ScSi₃ (space group Cmcm) by r²SCAN → phonon energy below which half of the resistivity at 77 K lies 21 meV
Y₂Zn₁₇ (space group R3̄m) by r²SCAN → phonon energy below which half of the resistivity at 77 K lies 13 meV
Er4YAl15 (space group R-3m) by r²SCAN → phonon energy below which half of the resistivity at 77 K lies 15 meV
Rh₅InAl₄ (space group P4/mmm) by r²SCAN → phonon energy below which half of the resistivity at 77 K lies 17 meV
NiGaSn (space group F4̄3m) by PBEsol + spin-orbit coupling → phonon energy below which half of the resistivity at 77 K lies 14 meV
SrPtIn₆ (space group P4/mmm) by r²SCAN → phonon energy below which half of the resistivity at 77 K lies 7.4 meV
BaRhIn₂ (space group Cmcm) by r²SCAN → phonon energy below which half of the resistivity at 77 K lies 9.5 meV
rock-salt YP by r²SCAN → phonon energy below which half of the resistivity at 77 K lies 30 meV
TiCuSi (space group Pnma) by r²SCAN → phonon energy below which half of the resistivity at 77 K lies 18 meV
Cu3Si (space group I4/mmm) by r²SCAN → phonon energy below which half of the resistivity at 77 K lies 16 meV
FeCu₂Al₇ (space group P4/mnc) by GGA-PBEsol → phonon energy below which half of the resistivity at 77 K lies 18 meV
Ca3Ga5 (space group Cmcm) by r²SCAN → phonon energy below which half of the resistivity at 77 K lies 15 meV
ScAg₂ (space group I4/mmm) by r²SCAN → phonon energy below which half of the resistivity at 77 K lies 12 meV
SrGaSn (space group P6₃/mmc) by r²SCAN → phonon energy below which half of the resistivity at 77 K lies 6.3 meV
Hf6PtAl2 (space group P-62m) by PBEsol + spin-orbit coupling → phonon energy below which half of the resistivity at 77 K lies 5.9 meV
TiAl₂ (space group I4₁/amd) by r²SCAN → phonon energy below which half of the resistivity at 77 K lies 24 meV
Ca₃PtAl₃Ge₂ (space group P6̄2m) by PBEsol + spin-orbit coupling → phonon energy below which half of the resistivity at 77 K lies 18 meV
YIr2Si2 (space group I4/mmm) by r²SCAN → phonon energy below which half of the resistivity at 77 K lies 16 meV
Hf2Zn (space group I4/mmm) by PBEsol + spin-orbit coupling → phonon energy below which half of the resistivity at 77 K lies 11 meV
YAuSn (space group P6₃mc) by r²SCAN → phonon energy below which half of the resistivity at 77 K lies 8.0 meV
YIrAl5 (space group P4/mmm) by PBEsol + spin-orbit coupling → phonon energy below which half of the resistivity at 77 K lies 16 meV
TiV₃Ga₂C₂ (space group P3m1) by r²SCAN → phonon energy below which half of the resistivity at 77 K lies 18 meV
W₂NiB₂ (space group Immm) by PBEsol + spin-orbit coupling → phonon energy below which half of the resistivity at 77 K lies 19 meV
Nb₂CAs MAX phase (space group P6₃/mmc) by r²SCAN → phonon energy below which half of the resistivity at 77 K lies 20 meV